r2SCAN run on TlIrF6 in R-3m finished: energy above hull = 7 meV/atom
r2SCAN+rVV10 run on C₁₃H₉AuCl₃N in P-1, #2 finished: quadrupole coupling size (Au) = 163 MHz, highest NQR line (Au) = 86.1 MHz
r2SCAN run on PtAuSn2 in Pmmn finished: field gradient Vzz (Pt) = 13.8 ×10²¹ V/m², field gradient's asymmetry (Pt) = 0.42, field gradient Vzz (Au) = 31.2 ×10²¹ V/m², field gradient's asymmetry (Au) = 0.33, quadrupole coupling size (Au) = 413 MHz, highest NQR line (Au) = 210 MHz
r2SCAN run on Ir₃RuNi₃ in P6₃/m, #176 finished: field gradient Vzz (Ni) = 0.24 ×10²¹ V/m², field gradient's asymmetry (Ni) = 0.73, quadrupole coupling size (Ni) = 0.936 MHz, highest NQR line (Ni) = 0.508 MHz
r2SCAN with HSE06 band edges run on AgBaSF in P4/nmm, #129, nickel replacing silver (Ni_Ag) (remark: further charges may be stable) finished: zero phonon line (hole capture at charge 0) = 1.27 eV, relaxation energy (hole capture at charge 0) = 0.84 eV, mean phonon energy (hole capture at charge 0) = 15 meV, lower bound on the Huang Rhys factor (hole capture at charge 0) = 56.5, classical barrier to nonradiative capture (hole capture at charge 0) = 0.05 eV
r2SCAN run on FeB₂ in Pnma, #62 finished: hole polaron mass = 1.0 m_e
r2SCAN run on RuVSc in Cmcm, #63 finished: Curie Weiss temperature = 76 K
r2SCAN with HSE06 band edges run on TiAl₂MgO₆ in R3, #146, niobium replacing titanium (Nb_Ti), under the most favorable growth conditions for the defect (remark: further charges may be stable) finished: formation energy with Fermi level in mid gap = -0.51 eV
r2SCAN with spin–orbit coupling run on Mo₂WSe₆ in P3m1, #156 (remark: The undoped crystal's own electrons and holes change the coefficient by 10 μV/K or more up to 10¹⁸ per cm³ at 900 K, and the second set's often at heavier doping and lower temperature too. Those values hang on the gap, and on giving electrons and holes the same relaxation time. r2SCAN usually makes a gap too narrow. HSE06 gives these bands a gap of 1.30 eV) finished: undoped Seebeck coefficient (c, 600 K) = -711 μV/K, undoped Seebeck coefficient (c, 900 K) = -419 μV/K
r2SCAN with spin–orbit coupling run on AuBaSe₃ in P2₁/m, #11, mobile holes (h⁺) (remark: The undoped crystal's own electrons and holes change the coefficient by 10 μV/K or more up to 10²¹ per cm³ at 300 K, up to 10²¹ at 600 K and up to 10²¹ at 900 K, and the second set's often at heavier doping and lower temperature too. Those values, of which some even have their sign reversed, hang on the overlap, and on giving electrons and holes the same relaxation time. r2SCAN can close a real gap. HSE06 gives these bands no gap) finished: Seebeck coefficient at 900 K (doping 1e+21 per cm³) = -12 μV/K
r2SCAN+rVV10 run on AuBS₂ in C2/c, #15 finished: field gradient Vzz (Au) = -43.7 ×10²¹ V/m², field gradient's asymmetry (Au) = 0.07, quadrupole coupling size (Au) = 578 MHz, highest NQR line (Au) = 289 MHz, field gradient Vzz (B) = 0.198 ×10²¹ V/m², field gradient's asymmetry (B) = 0.50
r2SCAN+rVV10 with HSE06 band edges run on cubic aluminum phosphide (110) on top of rhombohedral bismuth telluride (0001) finished: valence offset (film less substrate) = -0.38 eV, conduction offset (film less substrate) = 1.80 eV